Computed values

We ran r²SCAN on an O atom (bonded to 3 Ga; 3.57 Å from the defect) at interstitial H (charge -1; as a hydroxyl; nearest metals Ga at 2.0 Å, Ga at 2.5 Å, Ga at 2.5 Å, Ga at 3.1 Å and Ga at 3.7 Å) in Ga2O3 in the amorphous phase (remark: not checked against measurements; a learned potential made the glass; metals trap two of the electrons, and in HSE06 such forms are almost never as stable as charge +1; without the cell's charged background, about 0.2 eV higher per unit of positive charge; with the core hole its sign may differ) and found that its initial-state oxygen 1s core-electron binding energy minus its mean value in the film without defects is -0.32 eV and its O 1s binding energy shift in the initial-state approximation, relative to the same atom without the defect is -0.62 eV. When Ti-doped polar orthorhombic HfO2 (Pca2₁) with Ti on 18.8% of cation sites (fully relaxed, one Hf26Ti6O64 SQS, lowest unconstrained polarization switching pathway found for 32 f.u.) is calculated with r²SCAN+rVV10 (remark: not checked against measurements; the saddle is unconfirmed), the barrier height for polarization switching is 29.3 meV per formula unit. When gaseous SeI3 (name: selenium triiodide) is calculated with ωB97M-V//ωB97X-D3(BJ) (remark: not checked against measurements; probably a little low, as the bonds to iodine come out too short), the E(neutral) − E(anion) with both at the neutral equilibrium geometry is 3.03 eV and the vertical detachment energy (VDE) of the anion is 4.25 eV. When a free-standing (10-10) slab, 1.06 nm thick, of cobalt (Co) in No. 194 (10 atomic layers thick, both Co surface layers 0.71 Å above the subsurface layer as cut, current in the [1-210] direction at 300 K) is calculated with GGA-PBEsol (remark: not checked against measurements), the Sharvin conductance per unit width is 16.5 G₀/nm, the ballistic conductance per unit cross-sectional area is 1.20 ×10¹⁵ S/m², the ballistic conductance per unit area relative to bulk is 1.08, the conductivity relative to bulk at the same constant relaxation time is 1.12 and the majority-spin fraction of the ballistic conductance is 45 %. We ran r²SCAN-D4//PBE0-D3(BJ) on the gas-phase reaction SiH2(NMe2)2 → Si(NMe2)2 + H2 and found that its heat of reaction at 298 K (ΔH, negative if exothermic) is 138.7 kJ/mol. We ran PBE0-D3(BJ) on the gas-phase reaction P(OiPr)3 + NH3 → P(NH2)(OiPr)2 + iPrOH (remark: not checked against measurements; the barrier from the reactants' complex may be much higher) and found that its one-step barrier height in enthalpy at 298 K with respect to the free reactants is 200.5 kJ/mol and its single-step activation entropy from isolated reactants at T = 298 K, p = 1 bar is -167 J/(mol K). When In replacing Al near the interface of an amorphous Al2O3 layer on amorphous InGaZnO4 (5-coordinated site (all O) in amorphous InGaZnO4, 0.2 Å away from interface 1) is calculated with HSE (remark: one site in one model; shallow levels aren't counted), the stable charge state at the VBM of amorphous InGaZnO4 is 2 e and the most stable charge state when EF lies at the CBM of a-InGaZnO4 is 0.00 e. When Hf2Ge in No. 140 (geometry optimized at the r²SCAN level) is calculated with PBEsol + Boltzmann transport with a constant mean free path (remark: the same calculation in r2SCAN missed its lab check; so anisotropic that a polycrystal's value can lie far from the mean), the low-field Hall coefficient R0 for H ∥ a at T = 295 K is 3.40 ×10⁻¹⁰ m³/C, the initial slope dρ_H/dB of the ordinary Hall resistivity at 295 K for B ∥ c (negative if electron-like) is 10.6 ×10⁻¹⁰ m³/C and the ordinary Hall effect (OHE) coefficient averaged over orientations at 295 K (weak field, negative for electrons) is 5.80 ×10⁻¹⁰ m³/C. We ran RPBE//r²SCAN+rVV10 on the ligand transfer O* + SOCl2 → O-SOCl* + Cl*, which hands Cl to a top Hf atom (originally bonded to 6 O) on bare monoclinic HfO2(-111) (1.31 nm² cell) (remark: not checked against measurements; the ligand ends on another atom) and found that its reaction energy relative to the separated reactants is -1.16 eV. We ran LAK on r²SCAN geometries on an O atom (bonded to 2 In and 2 Zn; 3.34 Å from the defect) at an O vacancy holding two H (charge 0; as two H on metals; the missing O was bonded to 2 Ga and 1 Zn; nearest metals Zn at 1.8 Å, Ga at 2.0 Å, Ga at 2.2 Å, In at 3.6 Å and Zn at 3.7 Å) in amorphous InGaZnO4 (cooled at 270 K/ps) (remark: such values missed their lab check; a learned potential made the glass; includes a lasting rearrangement of the glass) and found that its ¹⁷O quadrupole coupling C_Q (eQV_zz/h) is -3.06 MHz. We ran r²SCAN on Dy-doped antipolar orthorhombic Pbca Hf0.5Zr0.5O2 with 18.8% Dy on the cation sites and 4.69% charge-compensating O vacancies on the O sites (zero stress, one Hf13Zr13Dy6O61 special quasirandom structure (SQS)) (remark: not checked against measurements; the antipolar phase is strongly distorted; a more distorted form of the stress-free antipolar phase is lower; 4f levels left out) and found that its calculated bandgap (counting any defect levels) is 4.26 eV. We ran binary-encounter-Bethe (BEB) theory on Hartree-Fock orbitals with an ωB97M-V threshold on gaseous SiCl3(OH) (name: trichloro(hydroxy)silane) (remark: not checked against measurements) and found that its electron-impact total ionization cross section (TICS) at 12 eV is 0.0228 Å², its electron-impact total ionization cross section (TICS) at 15 eV is 0.910 Å², its electron-impact total ionization cross section (TICS) at 20 eV is 3.78 Å², its electron-impact total ionization cross section (TICS) at 30 eV is 8.03 Å², its electron-impact total ionization cross section (TICS) at 50 eV is 11.7 Å² and its electron-impact total ionization cross section (TICS) at 70 eV is 12.6 Å².